DFT results

Formula	Space group	Method	Result
NbW2Al8	C2/m	GGA-PBE	crystal density 6.59 g cm⁻³; E_hull (compound itself excluded from the hull) 28 meV per atom; atomisation energy per atom 4.88 eV per atom; total density of states (TDOS) at EF 0.55 per eV per atom
Ti₄AlGeN₂	P6̄m2, No. 187	r²SCAN	crystal density 5.14 g cm⁻³; E_hull (compound itself excluded from the hull) 42 meV per atom; atomisation energy per atom 5.76 eV per atom; total density of states (TDOS) at EF 0.44 per eV per atom
Pb2ZnWO6	R3m	r²SCAN	crystal density 9.61 g cm⁻³; E_hull (compound itself excluded from the hull) 47 meV per atom; atomisation energy per atom 4.99 eV per atom
Mo₃Zn	Pm3̄n, No. 223	r²SCAN	crystal density 9.79 g cm⁻³; atomisation energy per atom 4.56 eV per atom; total density of states (TDOS) at EF 0.62 per eV per atom